DFT results

At the r2SCAN+rVV10//rev-vdW-DF2 level, the loss of one H atom from adsorbed CH₃CCHC to the Co/Si-terminated CoSi(100) surface, leaving CH₂CCHC* and H* (remark: the same calculation in rev-vdW-DF2 missed its lab check; the slab's lower magnetic state isn't used) shows a reaction barrier measured from the adsorbed reactant of 0.79 eV.

According to r2SCAN meta-GGA, LaBi in Fm-3m (r2SCAN structure) (remark: without dispersion, so weakly bound layers or chains may lie too far apart; its Fermi surface is small, so slight doping could change this greatly) has a ρ₀ × λ, isotropic constant electron mean free path of 276 ×10⁻¹⁶ Ω m².

At the r2SCAN+rVV10 level, the etch step (*O)3Si(OH) + H2O(g) → (*O)2Si(OH)2 + *OH (H2O breaking the Si-O back bond, with a neighbouring group of the surface as the proton's relay) on a-SiO₂ surface with OH coverage of 4.1 nm⁻² (surface Si with pre-reaction bonds to O of 1.59, 1.62, 1.64 and 1.65 Å, of which the 1.65 Å one breaks, lateral cell area 1.45 nm²) (remark: one patch of a glass that a learned potential made; one site of one small amorphous model; the surface is metastable, as it has a lower form) shows an outward dipole moment of the cell with the products adsorbed, relative to the unreacted surface of 0.23 e Å.

At the transition-state theory on r2SCAN+rVV10 level, bis(ethylcyclopentadienyl)ruthenium adsorbed on a full inhibitor layer of iodoethane (bound by EtI → C2H4* + I* + ½ H2; 2.5 per nm²) on bare Ru(0001) surface (slab cell with a surface area of 1.57 nm²) (remark: not checked against measurements; with estimated vibrations) shows an Arrhenius Ea for molecular desorption at 250 °C of 0.87 eV, a log₁₀ of the Arrhenius prefactor for desorption of the intact molecule, in s⁻¹, at 250 °C of 18.2, a log10 of the rate coefficient for molecular desorption in s⁻¹ at 150 °C of 7.9, a log10 of the rate coefficient for molecular desorption in s⁻¹ at 250 °C of 9.9 and a log10 of the rate coefficient for molecular desorption in s⁻¹ at 350 °C of 11.2.